Calculated properties

When a Ga atom (bonded to 4 O at 1.78 to 1.92 Å) in amorphous In-Ga-Zn oxide (In:Ga:Zn = 1:3:6) (defect-free, quenched sample 2) is calculated with LAK on r²SCAN geometries (remark: such values missed their lab check; a learned potential made the glass), the ⁷¹Ga quadrupolar coupling constant C_Q is -21.7 MHz.

We ran r²SCAN on a Ga atom (bonded to 4 O; 2.61 Å from the defect) at interstitial H (charge +1; as a hydroxyl; nearest metals Ga at 2.4 Å, In at 2.4 Å, Zn at 2.5 Å, Ga at 2.6 Å and Ga at 2.9 Å) in amorphous In-Ga-Zn oxide (In:Ga:Zn = 2:3:1) (remark: such values missed their lab check; a learned potential made the glass; the sign means little, as η is near 1) and found that its ⁷¹Ga quadrupolar coupling constant C_Q is 14.2 MHz and its EFG asymmetry parameter η is 0.92.

We ran LAK on r²SCAN geometries on a Ga atom (bonded to 4 O; 2.33 Å from the defect) at an O vacancy holding two H (charge +2; as one H on metal and a hydroxyl; the missing O was bonded to 1 In, 1 Ga and 2 Zn; nearest metals In at 1.8 Å, Zn at 2.0 Å, Zn at 2.2 Å, Ga at 2.4 Å and Zn at 3.6 Å) in non-crystalline In–Ga–Zn oxide with [In]:[Ga]:[Zn] = 2:1:1 (remark: such values missed their lab check; a learned potential made the glass) and found that its ⁷¹Ga quadrupolar coupling constant C_Q is 20.5 MHz.

When a Ga atom (bonded to 4 O at 1.84 to 1.92 Å) in amorphous InGaZnO4 of low density (5.53 g/cm³) (defect-free, quenched sample 7) is calculated with LAK on r²SCAN geometries (remark: such values missed their lab check; a learned potential made the glass; the sign means little, as η is near 1), the ⁷¹Ga quadrupolar coupling constant C_Q is 12.1 MHz.